Computed values

formula; symmetry; system; functional; remark; result
Ag2In2GaSn3; C222; -; WC; -; D(E) averaged from about 0.4 eV below to about 0.4 eV above EF 0.375 states/eV per atom
HfSiO4; I41/amd; -; revTPSS; -; directionally averaged hole effective mass (harmonic mean) 2.313 m₀
(112̄0) rhombohedral GdZnPO surface; #166; 3.9 Å thick film; HSE06 hybrid DFT; -; calculated band gap Eg 2.5 eV
(010) orthorhombic Sc₂Ni₂Zn surface; #71; 10.2 Å thick film; r2SCAN meta-GGA; -; D(E) averaged from about 0.2 eV below to about 0.2 eV above EF 0.776 states/eV per atom
Rb5ClI4; Immm; (010) surface, 10.8 Å film; WC; -; E_vac − E_VBM 5.2 eV
MoSSe; -; 2D sheet; HISS; -; E_vac − E_CBM 4.0 eV
(110) tetragonal Zr₄CoGa surface; #124; 9.2 Å thick film; r2SCAN meta-GGA; -; D(E) averaged from about 0.2 eV below to about 0.2 eV above EF 1.065 states/eV per atom
trigonal Nd₂CN₂O₂; #164; -; v2-sregTM; -; largest single-site spin moment (m_max) 2.760 μ_B
TiNb6Ga; Amm2; Al substituting for Ga, 1 in 4; HSE03; -; D(E) averaged from about 0.4 eV below to about 0.4 eV above EF 0.912 states/eV per atom
orthorhombic WTi₃O₈; #25; neutral oxygen monovacancy (V_O) (site 1 of 6), 24-site supercell; DFT (PBEsol); -; "D(E) averaged from about 0.4 eV below to about 0.4 eV above EF 0.062 states/eV per atom; total magnetization of the cell 0.000 μ_B; largest single-site spin moment (m_max) 0.000 μ_B"
tetragonal Ti₂MnRh₂AuAl₂; #115; -; r2SCAN meta-GGA; -; cell volume per atom 14 Å³/atom
trigonal Sn₂AgAu₃In₂Bi₂; #156; -; HSE06 hybrid DFT; -; calculated band gap Eg 0.0 eV
(100) tetragonal TiFe₂Co₅ surface; #139; 3.9 Å thick film; PBEsol+DMFT; -; "largest persistent d-electron local moment in the paramagnet 2.657 μ_B; max. d-shell μ_inst 2.833 μ_B"
V2CoPd; P4/mmm; -; DFT (PBEsol); -; wavenumber of the lowest-lying optical phonon at the Brillouin zone centre (negative if imaginary) 116.7 cm-1
Ru2CoNi2Al5; P4/mmm; (110) surface, 6.2 Å film; r2SCAN meta-GGA; -; net spin moment 0.1 μB per atom
(101̄0) hexagonal Hf₃Pt₂NiAl₃ surface; #189; 6.1 Å thick film; optPBE-vdW; doubtful: it includes the strain energy of another functional's geometry; surface energy γ 2.1 J/m²
(110) tetragonal PuIn surface; #123; 6.6 Å thick film; r2SCAN meta-GGA; -; "D(E) averaged from about 0.2 eV below to about 0.2 eV above EF 1.534 states/eV per atom; electron spin polarization in an energy window around EF 73.72 %; largest single-site spin moment (m_max) 5.415 μ_B"
Au₆Ag₅Sn; -; (010)-oriented film, ~9 Å thick ({11-20} of the parent hexagonal lattice), outermost Ag replaced by Li; DFT-LDA; -; work function φ 3.7 eV
BaMgZr2O6; I-42m; -; HSE06 hybrid DFT; -; cell volume per atom 13 Å³/atom
monoclinic BaAuSbTe₃; #11; substitutional bismuth impurity at the tellurium site (Bi_Te) (next to 1 Au and 2 Sb), 1/12 substitution; r2SCAN+SOC; -; substitution energy 1.0 eV
tetragonal TaV₂Fe₃; #123; neutral iron monovacancy (v_Fe) (4-fold site), 24-site supercell; DFT (PBEsol); -; "electron spin polarization in an energy window around EF 4.15 %; total magnetization of the cell 0.328 μ_B; largest single-site spin moment (m_max) 0.423 μ_B"
CoNi2; P-3m1; (0001) surface, 18.0 Å film; WC; -; "D(E) averaged from about 0.2 eV below to about 0.2 eV above EF 1.223 states/eV per atom; electron spin polarization in an energy window around EF -74.25 %; largest single-site spin moment (m_max) 1.698 μ_B"
tetragonal MgTi; #129; substitutional zinc impurity at the magnesium site (Zn_Mg), 1/18 substitution; r2SCAN+rVV10; -; D(E) averaged from about 0.4 eV below to about 0.4 eV above EF 0.608 states/eV per atom
Cs2SrMnBr6; P-3m1; -; MVS; -; largest single-site spin moment (m_max) 4.537 μ_B
monoclinic K₅RbBr₆; #8; -; DFT-LDA; -; cell volume per atom 33 Å³/atom
rhombohedral lithium azide (LiN₃); #166; substitutional oxygen impurity at the nitrogen site (O_N) (1-fold site), 1/24 substitution; r2SCAN meta-GGA; doubtful: the cell's symmetry or starting geometry may have kept it from a lower structure; "lattice parameter a 3.212 Å; c lattice constant 14.33 Å; mean distance between the dopant and the closest atom 1.260 Å; change in cell volume per atom -1.152 %"
monoclinic YDS (Y₂Si₂O₇); #11; substitutional tin impurity at the yttrium site (Sn_Y), 1/8 substitution; DFT (PBEsol); -; "total magnetization of the cell 1 μ_B; largest single-site spin moment (m_max) 0.212 μ_B"
monoclinic Ta₄MnNb₅Ni₂; #12; -; DFT (PBEsol); -; incompressibility 205 GPa
(001) cubic BaPtGa surface; #198; 6.8 Å thick film; TM; -; work function φ 2.8 eV
CaMo6S8; R-3; B substituting for S (next to 1 Ca and 3 Mo), 1 in 16; DFT (PBEsol); -; substitution energy 4.2 eV
tetragonal YTOS (Y₂Ti₂O₅S₂); #139; (101) slab, 7.4 Å thick film; r2SCAN+rVV10; -; surface energy γ 1.2 J/m²
AgP3O8; C2/m; (110) surface, 8.2 Å film; r2SCAN meta-GGA; -; E_vac − E_VBM 6.5 eV